First-principles data

AgGe₃Sr (100) (I4mm, #107), 4.5 Å slab / DFT-r2SCAN (remark: doubtful) / workfunction 4.16 eV
Sc2C3N6 (C2/m), neutral N vacancy (site 2 of 3), 33-atom cell, from the pure elements / DFT-r2SCAN / defect formation energy 2.98 eV